Computed values

compound, symmetry, case, method, formation energy E_f [eV]
orthorhombic Zr2LuN3, "Immm, no. 71", "neutral nitrogen monovacancy, N-rich", r²SCAN, 3.94
HfGeSe3, Pnma, "neutral Se vacancy, Se-rich", r2SCAN+rVV10, 2.82
Zr3GeO8, I-42m, "neutral O vacancy, O-rich", r2SCANh, 4.48
tetragonal GaPtO4, "I41md, no. 109", "neutral oxygen monovacancy, O-rich", r²SCAN, 1.64
BaMg2Si2O7, C2/c, "neutral Si vacancy, Si-rich", r²SCAN, 12.61
monoclinic Rh2PdSe4, "C2/m, no. 12", "neutral selenium monovacancy, Se-rich", r²SCAN, 1.55
CaGe2O5, P-1, "neutral Ca vacancy, Ca-rich", r²SCAN, 10.52
monoclinic Cu2SiTe3, "Cc, no. 9", "neutral copper monovacancy, Cu-rich", r2SCAN+rVV10, -0.13
orthorhombic CuNi2Ti, "Pmmn, no. 59", "neutral nickel monovacancy, Ni-rich", r²SCAN, 1.72
trigonal Nd2TeS2, "P-3m1, no. 164", "neutral sulfur monovacancy, S-rich", r²SCAN, 4.30
rhombohedral PtNiO2, "R-3m, no. 166", "neutral oxygen monovacancy, O-rich", r2SCAN+U, 3.22
orthorhombic CuGeAsTe, "Pca21, no. 29", "neutral copper monovacancy, Cu-rich", r2SCAN+rVV10, 0.22